Q: What does r2SCAN+rVV10 give for the reaction Si-O + HCl → Si-Cl + H-O of one molecule with one Si-O bond in amorphous Si₄₀O₇₀ cell representing SiOₓ at x = 1.75 (in the product state after cleavage of one typical Si–O bond (length 1.63 Å, Si–O–Si angle 137°, Si center bound to 4 O, departing O to 2 Si)) (remark: the glass is a bond-switching model)?
A: The net charge on the attacked Si by Bader partitioning is 3.18 e, the net atomic charge of the leaving O from Bader analysis is -1.46 e, the Bader effective charge of the Cl atom originating from the molecule is -0.75 e and the Bader charge on the transferred H atom is 0.65 e.

Task: estimate the r2SCAN+rVV10 result for the reaction Si-N + H2S → Si-SH + H-N of one molecule with one Si-N bond in a-SiOCN (11 at.% H, Si₄₀O₄₀N₁₈C₁₀H₁₄ supercell) (product, typical Si–N bond of 1.81 Å, attacked Si: 2 O, 2 N, leaving N: 3 Si at 106°, 127° to the bond) (remark: the glass is a bond-switching model).
Answer: net charge on the attacked Si by Bader partitioning 3.06 e, net atomic charge of the leaving N from Bader analysis -2.04 e, Bader effective charge of the S atom originating from the molecule -0.61 e and Bader charge on the transferred H atom 0.46 e

Task: estimate the r2SCAN+rVV10 result for the reaction Si-H + CH3OH → Si-OCH3 + H2 of one molecule with one Si-H bond in hydrogenated amorphous silicon carbide (SiC:H) with 42% H (modelled as Si40C44H60) (at one 1.5 Å bond picked for a low transition state and for a low product, with the attacked Si bonded to 1 H and 3 C, and the leaving H to 1 Si, at the transition state) (remark: the glass is a bond-switching model).
Answer: net charge on the attacked Si by Bader partitioning 2.76 e, net atomic charge of the leaving H from Bader analysis -0.54 e, Bader effective charge of the O atom originating from the molecule -1.26 e and Bader charge on the transferred H atom 0.47 e

Q: What does r2SCAN+rVV10 give for the reaction Si-H + HCl → Si-Cl + H2 of one molecule with one Si-H bond in amorphous hydrogenated silicon-rich nitride (SiN:H) with 13 atomic percent hydrogen (simulation cell Si₅₂N₅₆H₁₆) (at one 1.5 Å bond picked for a low transition state and for a low product, with the attacked Si bonded to 1 H, 2 N and 1 Si, and the leaving H to 1 Si, with the molecule beside it, before it reacts) (remark: the glass is a bond-switching model)?
A: The net charge on the attacked Si by Bader partitioning is 2.09 e, the net atomic charge of the leaving H from Bader analysis is -0.63 e, the Bader effective charge of the Cl atom originating from the molecule is -0.43 e and the Bader charge on the transferred H atom is 0.35 e.

Q: What does r2SCAN+rVV10 give for the reaction Si-C + HCl → Si-Cl + H-C of one molecule with one Si-C bond in amorphous silicon oxycarbide with 9% C and no H (modelled as Si42C10O64) (at one 1.97 Å bond picked for a low transition state, with the attacked Si bonded to 2 O and 2 C, and the leaving C to 4 Si at angles of 84°, 104° and 129° to the bond, before the molecule comes) (remark: the glass is a bond-switching model)?
A: The net charge on the attacked Si by Bader partitioning is 3.02 e and the net atomic charge of the leaving C from Bader analysis is -2.68 e.

Task: estimate the r2SCAN+rVV10 result for the reaction Si-C + HBr → Si-Br + H-C of one molecule with one Si-C bond in bridged organosilica glass (SiCOH) with 25% CH₂ and 75% O bridges (simulated as Si₃₂C₁₆O₄₈H₃₂) (at one 1.87 Å bond picked for a low product, with the attacked Si bonded to 2 O and 2 C, and the leaving C to 2 H and 2 Si at angles of 103°, 114° and 116° to the bond, in the product) (remark: the glass is a bond-switching model).
Answer: net charge on the attacked Si by Bader partitioning 3.01 e, net atomic charge of the leaving C from Bader analysis -0.72 e, Bader effective charge of the Br atom originating from the molecule -0.70 e and Bader charge on the transferred H atom 0.02 e

Q: What does r2SCAN+rVV10 give for the reaction Si-O + NH3 → Si-NH2 + H-O of one molecule with one Si-O bond in a-ZrSiO₄ (molecule-free reference, representative r(Si–O) = 1.64 Å, attacked Si bonded to 4 O, leaving O to 1 Si and 2 Zr at 113° and 132° to the bond) (remark: a learned potential made the glass)?
A: The net charge on the attacked Si by Bader partitioning is 3.22 e and the net atomic charge of the leaving O from Bader analysis is -1.52 e.

Q: What does r2SCAN+rVV10 give for the reaction Si-O + HCl → Si-Cl + H-O of one molecule with one Si-O bond in a-Hf₂Si₂O₅N₂ (at the transition state for one 1.61 Å bond selected for low TS energy, attacked Si coordinated to 3 O and 1 N, leaving O to 2 Si at 176° to that bond) (remark: a learned potential made the glass; the attacked bond doesn't fully break; a higher saddle may lie on the way)?
A: The net charge on the attacked Si by Bader partitioning is 3.18 e, the net atomic charge of the leaving O from Bader analysis is -1.55 e, the Bader effective charge of the Cl atom originating from the molecule is -0.63 e and the Bader charge on the transferred H atom is 0.56 e.

Task: estimate the r2SCAN+rVV10 result for the reaction Si-O + NH3 → Si-NH2 + H-O of one molecule with one Si-O bond in a-La₂Si₂O₇ (at the transition state, for one typical 1.71 Å Si–O bond, with the attacked Si bonded to 4 O and the leaving O to 2 Si and 1 La at 88° and 127° to the bond) (remark: a learned potential made the glass; other bonds change too; the highest of 2 saddles; a higher saddle may lie on the way).
Answer: net charge on the attacked Si by Bader partitioning 3.16 e, net atomic charge of the leaving O from Bader analysis -1.42 e, Bader effective charge of the N atom originating from the molecule -1.63 e and Bader charge on the transferred H atom 0.60 e

Q: What does r2SCAN+rVV10 give for the reaction Si-CH3 + H2S → Si-SH + CH4 of one molecule with one Si-CH3 bond in Si₂₂C₂₂O₃₃H₆₆ supercell representing low-k OSG (SiCOH) with one terminal methyl per Si (at the transition state for a single 1.84 Å bond selected for its low TS energy, attacked Si coordinated by 3 O and 1 C, leaving C by 3 H and 1 Si at 111°, 111° and 112° to that bond) (remark: the glass is a bond-switching model)?
A: The net charge on the attacked Si by Bader partitioning is 3.12 e, the net atomic charge of the leaving C from Bader analysis is -0.53 e, the Bader effective charge of the S atom originating from the molecule is -0.49 e and the Bader charge on the transferred H atom is 0.13 e.

Q: What does r2SCAN+rVV10 give for the reaction Si-O + H2S → Si-SH + H-O of one molecule with one Si-O bond in Si₃₆O₇₅H₆ model of amorphous SiO₂ with a 1:6 OH-to-Si ratio (single typical site, bond length 1.61 Å, target Si coordination: 4 O, leaving O coordination: 2 Si, bond angle at O: 156°, molecule alongside but not yet reacted) (remark: the glass is a bond-switching model)?
A: The net charge on the attacked Si by Bader partitioning is 3.27 e, the net atomic charge of the leaving O from Bader analysis is -1.64 e, the Bader effective charge of the S atom originating from the molecule is 0.09 e and the Bader charge on the transferred H atom is -0.03 e.